| Compound | Symmetry | Theory | Result |
|---|---|---|---|
| Be<sub>2</sub>Re | P6<sub>3</sub>/mmc | DFT (r2SCAN) | states at Fermi level with spin-orbit coupling 0.33 per eV per atom |
| BaPt2Ga | Pmmn | DFT (r2SCAN) | states at Fermi level with spin-orbit coupling 0.33 per eV per atom |
| BiCaMg | I4/mmm | r2SCAN+rVV10 | states at Fermi level with spin-orbit coupling 0.20 per eV per atom |
| Zr4IrCu | Cmmm | DFT (r2SCAN) | states at Fermi level with spin-orbit coupling 0.43 per eV per atom; cohesive energy with spin-orbit coupling 5.86 eV/atom |
| CrPd<sub>3</sub>Te<sub>8</sub> | C2/m | r2SCAN+rVV10 | states at Fermi level with spin-orbit coupling 0.32 per eV per atom |
| Ta<sub>7</sub>W | R-3m | DFT (r2SCAN) | states at Fermi level with spin-orbit coupling 1.15 per eV per atom; cohesive energy with spin-orbit coupling 7.54 eV/atom |
| C<sub>3</sub>W<sub>2</sub>Y<sub>2</sub> | C2/m | DFT (r2SCAN) | states at Fermi level with spin-orbit coupling 0.20 per eV per atom; cohesive energy with spin-orbit coupling 7.02 eV/atom |
| Al<sub>2</sub>AuSr | Cmcm | DFT (r2SCAN) | states at Fermi level with spin-orbit coupling 0.51 per eV per atom |
| IrV<sub>8</sub> | I4/mmm | DFT (r2SCAN) | states at Fermi level with spin-orbit coupling 1.09 per eV per atom; cohesive energy with spin-orbit coupling 5.08 eV/atom |
| Ti5Ir4In | P4/mmm | DFT (r2SCAN) | states at Fermi level with spin-orbit coupling 0.60 per eV per atom |
| In<sub>2</sub>NiSn<sub>4</sub>Y<sub>2</sub> | Cmmm | DFT (r2SCAN) | states at Fermi level with spin-orbit coupling 0.43 per eV per atom |
| La<sub>2</sub>Sn<sub>2</sub>Y | P4/mbm | DFT (r2SCAN) | states at Fermi level with spin-orbit coupling 0.62 per eV per atom |
| Cu8AuSe6 | R-3 | DFT (r2SCAN) | states at Fermi level with spin-orbit coupling 0.45 per eV per atom |
| BiSc<sub>5</sub>Se<sub>4</sub> | Immm | DFT (r2SCAN) | states at Fermi level with spin-orbit coupling 0.58 per eV per atom |
| Hf6Ru7Ga16 | Fm-3m | DFT (r2SCAN) | states at Fermi level with spin-orbit coupling 0.42 per eV per atom |
| Ba<sub>4</sub>Br<sub>2</sub>PtSe | P2/m | r2SCAN+rVV10 | states at Fermi level with spin-orbit coupling 0.43 per eV per atom |